{"formula": "La6Al2SiSe14", "sg": "P3", "xc": "r2SCAN+rVV10", "CBM effective mass [m0]": 0.88}
{"formula": "K₇O₂Br₃", "sg": "I4/mmm", "xc": "r2SCAN+rVV10", "CBM effective mass [m0]": 0.42}
{"formula": "Na₂NiO₃", "sg": "Fddd", "xc": "r2SCAN+U", "CBM effective mass [m0]": 3.60}
{"formula": "magnesium telluride", "sg": "P4/nmm", "xc": "r2SCAN+rVV10", "CBM effective mass [m0]": 0.45}
{"formula": "Na₇Al₃O₈", "sg": "P1̄", "xc": "r2SCAN", "CBM effective mass [m0]": 0.44}
{"formula": "LaTaS₄", "sg": "I4₁/amd", "xc": "r2SCAN+rVV10", "CBM effective mass [m0]": 0.72}
{"formula": "C₁₆H₁₂ClNO₃", "sg": "P1̄", "xc": "r2SCAN+rVV10", "CBM effective mass [m0]": 10.00}
{"formula": "BSeF", "sg": "P2₁/m", "xc": "r2SCAN+rVV10", "CBM effective mass [m0]": 0.44}
{"formula": "antifluorite sodium selenide", "xc": "r2SCAN+rVV10", "CBM effective mass [m0]": 0.27}
{"formula": "Li₃Eu₂NbN₄", "sg": "C2/c", "xc": "r2SCAN", "CBM effective mass [m0]": 1.00}
{"formula": "Rh2(SeO3)3", "sg": "P63/m", "xc": "r2SCAN", "CBM effective mass [m0]": 3.70}
{"formula": "Ag₂TaV₂S₆", "sg": "P1̄", "xc": "r2SCAN", "CBM effective mass [m0]": 3.80}
{"formula": "Bi₃SbSe₃", "sg": "P2₁/m", "xc": "r2SCAN+rVV10", "CBM effective mass [m0]": 0.22}
{"formula": "yttrium oxide hydroxide nitrate", "sg": "P2₁", "xc": "r2SCAN", "CBM effective mass [m0]": 46.00}
{"formula": "K₃CeNp₂Te₆", "sg": "C2/m", "xc": "r2SCAN+rVV10", "CBM effective mass [m0]": 31.00}
{"formula": "BaAl₂SiS₆", "sg": "P1", "xc": "r2SCAN", "CBM effective mass [m0]": 0.46}
{"formula": "Ba₂ScTaS₆", "sg": "P2₁/c", "xc": "r2SCAN", "CBM effective mass [m0]": 0.41}
{"formula": "MnSc₂NpO₈", "sg": "Cmmm", "xc": "r2SCAN", "CBM effective mass [m0]": 2.40}
{"formula": "K₃Ac₃NpO₈", "sg": "R3̄m", "xc": "r2SCAN", "CBM effective mass [m0]": 3.40}
{"formula": "C14H14O2Se2", "sg": "P-1", "xc": "r2SCAN+rVV10", "CBM effective mass [m0]": 1.80}
{"formula": "CrTiTaO₆", "sg": "P4₂nm", "xc": "r2SCAN+U", "CBM effective mass [m0]": 1.70}
{"formula": "Rb₃NpF₆", "sg": "C2", "xc": "r2SCAN", "CBM effective mass [m0]": 0.56}
{"formula": "LiPbBrF₂", "sg": "Cmcm", "xc": "r2SCAN", "CBM effective mass [m0]": 0.97}
{"formula": "Li₄NpO₅", "sg": "I4/m", "xc": "r2SCAN", "CBM effective mass [m0]": 5.10}
{"formula": "barium molybdate", "sg": "P2₁/m", "xc": "r2SCAN", "CBM effective mass [m0]": 7.40}
{"formula": "Cr(SO₄)F", "sg": "C2/c", "xc": "r2SCAN+U", "CBM effective mass [m0]": 1.70}
{"formula": "C₈H₁₄N₆S₂Zn", "sg": "P1̄", "xc": "r2SCAN+rVV10", "CBM effective mass [m0]": 3.80}
{"formula": "C₃₂H₁₆Cl₂N₈Sn", "sg": "P1̄", "xc": "r2SCAN+rVV10", "CBM effective mass [m0]": 2.40}
{"formula": "RbHgPuS3", "sg": "Cmcm", "xc": "r2SCAN+rVV10", "CBM effective mass [m0]": 4.90}
{"formula": "silicon", "sg": "P2₁/m", "xc": "r2SCAN", "CBM effective mass [m0]": 0.34, "experiment": "Si (phase not stated): electron mass = 0.19 m_e (smallest effective mass)"}
{"formula": "FrNaF₂", "sg": "P4/nmm", "xc": "r2SCAN", "CBM effective mass [m0]": 0.40}
{"formula": "RbYbCl₃", "sg": "P6₃/mmc", "xc": "r2SCAN+rVV10", "CBM effective mass [m0]": 0.51}